{"compound": "TiVO4", "space_group": "Pc", "system": "(010) surface, 9.1 Å film", "method": "DFT (PBEsol)", "maximum atom-resolved spin moment [μB]": 1.067}
{"compound": "As2S3", "space_group": "C2/m", "system": "neutral S vacancy (site 3 of 3), 30-atom cell", "method": "PBE+D3(BJ)", "mean radial shift ⟨Δr⟩ of the defect's first neighbours (negative if inward) [Å]": -0.113, "maximum host-atom displacement [Å]": 0.343}